DFT results

compound  symmetry  case  theory  remark  result
BiAs3Se6  P2_1/m, no. 11  -0.75% biaxial strain parallel to (001)  B3LYP  -  calculated Eg^dir 1.787 eV
C7H9NO2S  P1, no. 1  -  LDA  -  calculated band gap 3.93 eV
PdNiCo6  Pm, no. 6  Pm atomic arrangement with 67% mixed pairs  HSE06  -  total magnetic moment per atom 1.54 μB/atom
In3Ag13  Amm2, no. 38  [100] axis strained uniaxially by -1%  HSE06  -  N(E) within ~0.4 eV of EF 0.263 states/eV per atom; strain energy per atom 0.212 meV per atom; uniaxial stress (+ tensile, − compressive) -0.405 GPa
Mo3Co3Ru2  Pmm2  -  PBEsol  -  density ρ 10.49 g cm⁻³; avg. NN distance rNN 2.407 Å; a-axis lattice constant 4.663 Å; cell length b 4.814 Å; cell length c 4.700 Å; average nearest-neighbor distance at the 12-coordinate Ru site 2.642 Å
Ni5MnFe2  Pmmm, no. 47  -  PBEsol  -  average volume per atom 10.8 A^3/atom
Cu2SrSiS4  P-42c, no. 112  1.5 GPa  PBEsol  doubtful  conduction-band effective mass 0.28 m_0
GaCu4Y5  P4/mmm, no. 123  -  r²SCAN  -  a-axis lattice constant 3.484 Å; cell length c 17.46 Å; density ρ 6.022 g cm⁻³; avg. NN distance rNN 3.009 Å; shortest Cu–neighbor distance in the first coordination shell 2.998 Å; longest Cu–neighbour distance in the first coordination sphere 3.015 Å